Mg2CaSb2 (P-3m1), hole transport by r²SCAN+SOC (remark: The undoped crystal's own electrons and holes change the coefficient by 10 μV/K or more up to 10¹⁸ per cm³ at 900 K, and the second set's often at heavier doping and lower temperature too. Those values hang on the gap, and on giving electrons and holes the same relaxation time. r2SCAN usually makes a gap too narrow. HSE06 gives these bands a gap of 1.14 eV) -> max. power factor/τ (Seebeck magnitude ≥ 100 μV/K, T = 300 K) 3.2 ×10¹⁰ W/(m K² s)
YGe2 (Cmmm) by DFT-r2SCAN -> electron-phonon resistivity at 300 K 57 μΩ cm; vs experimental value: YGe2 (phase not stated): resistivity = 98 μΩ cm (298 K)